First-principles data

Formula; Space group; Case; Functional; Remark; Result
free-standing (112) slab of tetragonal (P42/nmc) HfO2 with 8 cation layers; -; indexing cell 3.6 Å × 3.6 Å × 5.2 Å, H2O uptake of 1 per 36 Å² per side; r2SCAN+rVV10; "not checked against measurements; it may have no barrier to the lower form; sensitive to the arrangement of H; only metastable"; interlayer spacing between cation layers 7 and 8 (numbered from the surface with the higher vacuum level) 1.653 Å
surface reaction CH3C(O)2CHC(CH)O* + O* ⟶ CH3C(O)2CC(CH)O* + OH* on the Ru(10-15) slab; -; -; rev-vdW-DF2; this method missed its lab check; reaction barrier referenced to the separately adsorbed reactants 1.79 eV
romarchite (tin(II) oxide); -; Ta dopant on a Sn site, best-case growth conditions for incorporation, μ_Ta = -3.77 eV and μ_Sn = 0 eV with the elemental standard states as zero; r2SCAN+rVV10 with HSE06 band edges; "an unsure finite-size correction; not checked against measurements"; "defect formation energy at the valence band maximum (q = +2) 3.24 eV; defect formation energy at the valence band maximum (q = +1) 3.40 eV; E_form (E_F at midgap) 3.51 eV"
surface reaction CH3NC* + O* ⟶ CH2NC* + OH* on the Mo(110) slab; -; -; r2SCAN+rVV10//rev-vdW-DF2; not checked against measurements; ΔE_rxn (species adsorbed separately) 1.14 eV
a-SiO2 with an OH site density of 4.1 sites/nm²; -; "H2 adsorbed on a full inhibitor layer of hexamethyldisilazane (bound by SiMe3(NHSiMe3) + H* → SiC3H9* + SiC3H11N; 2.8 per nm²), in-plane cell area 1.45 nm², pressure of the gas 10 Pa"; transition-state theory on ωB97M-V//r2SCAN+rVV10; "r2SCAN+rVV10 missed its lab check on layers' densities and losses; one patch of a glass that a learned potential made; the slab has a lower form"; log10 θ_mol,eq (fractional, non-reactive) at 250 °C -6.5
clean GaAs(110); -; Cl atom (bonded to Ga of the surface) of the adsorbed product of the step HfCl4 → HfCl3* + Cl*, surface concentration Γ = 0.74 nm⁻²; r2SCAN+rVV10; the product may have lower forms; "distance from adsorbate Cl to the bonded surface Ga atom 2.19 Å; vertical position with respect to the top non-H surface atom prior to adsorption 1.6 Å"
a-InGaZnO (In:Ga:Zn = 3:2:1); -; "O atom (bonded to 2 In and 1 Ga; 3.99 Å from the defect) at an O vacancy holding one H (charge -1; as H on metal; the missing O was bonded to 3 In and 1 Ga; nearest metals Ga at 1.6 Å, In at 1.7 Å, In at 2.3 Å, In at 2.5 Å and Ga at 3.7 Å)"; LAK on r2SCAN geometries; "such values missed their lab check; a learned potential made the glass; it may ionize in a larger cell; metals trap two of the electrons, and in HSE06 such forms are almost never as stable as charge +1"; electric quadrupole coupling constant C_Q of the O-17 nucleus 5.45 MHz
tungsten mononitride; Pm-3m; migration of the Ag interstitial; r²SCAN; not checked against measurements; "3D migration barrier 3.81 eV; dissolution energy of Ag at the rate-limiting saddle point (reference: bulk silver) 8.95 eV; energy of the true interstitial relative to the lowest-energy configuration, in which it occupies a host site 0.55 eV; diffusion barrier between interstitial sites, excluding paths that rest on a host atom's site 3.26 eV"